Computed values

PET-MAD-S 1.6+D3(BJ) (machine-learned potential) gives CuBiW2O8 (P1) a lowest optical-branch frequency at the BZ center (negative for an imaginary mode) of 45.43 cm⁻¹.
SCAN predicts that Ag3Cu5 (Cmmm) has a N(E) within ~0.4 eV of EF of 0.282 states/eV per atom.
r²SCAN+SOC predicts that ZrCu2Ge2 (Fmmm, no. 69) has a N(E) within ~0.4 eV of EF of 0.306 states/eV per atom.
r²SCAN+D3(BJ)-ATM predicts that YZrZn2 (Fm-3m, no. 225) has a N(E) within ~0.2 eV of EF of 0.940 states/eV per atom and a ⟨vF⟩ of 2.586 10⁵ m/s.
In the lab, unstrained AgAlS2 (chalcopyrite, I-42d) shows a band gap of 3.13 eV. GLLB-SC predicts that AgAlS2 (P3m1) (+3% biaxial strain in the (0001) plane) has a theoretical Eg of 3.25 eV.
r²SCAN predicts that KAlSiO4 (I-4, no. 82) has a harmonic mean of the directional hole effective masses of 2.397 m_e.
LMBJ predicts that RbLi2Sb (Amm2) (remark: doubtful) has a harmonic mean of the directional hole effective masses of 0.497 m_e.
HSE06 predicts that MgCd2Hg2Se5 (I-4m2) (-1.2% uniaxial strain along [110]) has a lattice parameter a of 4.317 Å, a c lattice constant of 30.67 Å, a crystallographic density Dx of 6.073 g/cc, a mean NN distance of 2.639 Å, a shortest Se–X distance (X in the first shell) of 2.586 Å and a longest Se–X distance (X = first-shell neighbor) of 2.669 Å.
HSE06 predicts that famatinite In0.25Ga0.75As has a volume of 24.2 A^3/atom.
r²SCAN predicts that Cd2Cu (P4/mmm, no. 123) has a N(E) within ~0.2 eV of EF of 0.217 states/eV per atom, a Drude plasma energy ħω_p averaged over directions of 8.444 eV, an in-plane Drude plasma frequency of 8.524 eV, a Drude plasma frequency for light polarized along c of 8.282 eV, a direction-averaged resistivity scaling figure of merit (ρ0λ) of 10.48 10⁻¹⁶ Ω m² and a ρλ figure of merit for basal-plane transport of 10.32 10⁻¹⁶ Ω m².
HSE06 predicts that CaMgS2 (P4/mmm) (+1.2% biaxial strain in the (001) plane) has a lattice parameter a of 3.920 Å, a c lattice constant of 5.446 Å, a crystallographic density Dx of 2.550 g/cc, a mean NN distance of 2.723 Å, a shortest S–X distance (X in the first shell) of 2.723 Å and a longest S–X distance (X = first-shell neighbor) of 2.772 Å.
r²SCAN gives Mn3HgTe4 (R3m, no. 160) (remark: not the ground state) a harmonic mean of the directional hole effective masses of 0.156 m_e and a maximum local spin moment of 4.645 Bohr magnetons.
LDA predicts that Ga2Al2Te5Se (Cm, no. 8) (remark: doubtful: it includes the strain energy of another functional's geometry) has a ΔHf of -0.37 eV/atom.
HISS gives Cu2GeS2Se (Imm2, no. 44) ((001) plane strained biaxially by -0.5%) a volume of 19.4 A^3/atom.
PET-MAD-S 1.6 (machine-learned potential) predicts that K2AuBr3Cl (Amm2, no. 38) has a volume of 32.8 A^3/atom.
r²SCAN gives Rb2TeO3 (P321, no. 150) ((0001) plane strained biaxially by +0.75%) an energy difference ΔE with respect to the unstrained lattice of 0.450 meV/atom and a direction-averaged in-plane stress σip (positive for tension) of 0.424 GPa.